Simulation summary

compound & symmetry & theory & result \\
\hline
barium gadolinium cobalt oxide (Ba4GdCo3O12) & Cm & r2SCAN+U & density of states effective mass for electrons 4.0 m_e; effective density of states for electrons at T = 300 K 2e+20 per cm³; gap to the next-higher conduction band in the same spin channel 0.12 eV; absolute energy difference between the majority- and minority-spin conduction band edges 0.65 eV; hole mass 4.6 m_e; m*_DOS,h 5.5 m_e \\
AuCu3-type PrSn3 & - & DFT-r2SCAN & nearest-neighbour bond length d(Pr–Sn) 3.38 Å \\
cesium thallium mercury bromide (CsTlHgBr6) & P312 & r2SCAN+rVV10 shifted to the HSE06 gap & long-wavelength refractive index 1.92; high-frequency dielectric constant 3.69; 589 nm refractive index 2.02; long-wavelength birefringence 0.022; birefringence (λ = 589 nm) 0.039; direct absorption onset at α = 1 μm⁻¹ 2.81 eV \\
Ca2C2H & C2/c & DFT-r2SCAN & C 2p electron count per atom (filled states) 3.4; occupied C 2p band center relative to the Fermi level -4.72 eV; H 1s electron count per atom (filled states) 1.6; occupied H 1s band center relative to the Fermi level -4.38 eV \\
rubidium protactinium fluoride (Rb3PaF8) & I4/mmm & r2SCAN shifted to the HSE06 gap & long-wavelength refractive index 1.48; high-frequency dielectric constant 2.18; 589 nm refractive index 1.49; long-wavelength birefringence 0.001; birefringence (λ = 589 nm) 0.001; Vd 66 \\
Y2ScRhGa3Sn2 & Amm2 & DFT-r2SCAN & C11 165 GPa; C12 61.8 GPa; C13 45.5 GPa; C22 124 GPa; C23 59.6 GPa; C33 107 GPa \\
intermetallic La3Al4 & Immm & DFT-r2SCAN & imaginary part of the dielectric constant due to interband transitions at 0.5 eV 53; imaginary part of the dielectric constant due to interband transitions at 0.75 eV 39; imaginary part of the dielectric constant due to interband transitions at 1 eV 31; imaginary part of the dielectric constant due to interband transitions at 1.25 eV 20; imaginary part of the dielectric constant due to interband transitions at 1.5 eV 21; imaginary part of the dielectric constant due to interband transitions at 2 eV 20 \\
scandium ruthenium tin boride (Sc2Ru5SnB2) & P4/mbm & DFT-r2SCAN & volume per atom 14 A^3/atom \\
thallium(I) orthoborate & P63/m & DFT-r2SCAN & ratio of bulk modulus to shear modulus 2.03; longitudinal sound velocity 2.32 km/s; sound velocity vT (shear mode) 1.26 km/s; mean sound velocity vm 1.41 km/s; characteristic Debye temperature Θ 154 K; κ_min 0.37 W m-1 K-1 \\
yttrium rhodium tin silicide (Y2RhSnSi) & C2/m & DFT-r2SCAN & average interband ε₂ between 800 and 2500 nm 24 \\
potassium plutonium bromide (KPuBr5) & C2/c & r2SCAN+rVV10 & distance to the convex hull 63 meV/atom; cohesion energy 3.39 eV/atom; volumetric mass density 4.68 g/cc; formation energy per atom including spin-orbit coupling -1.680 eV/atom \\
intermetallic CaPd6In & P-6m2 & DFT-r2SCAN & small-sphere absorption in water over the 400–700 nm range 21 μm²/μm³; small-sphere absorption in water over the 700–1350 nm range 5.4 μm²/μm³ \\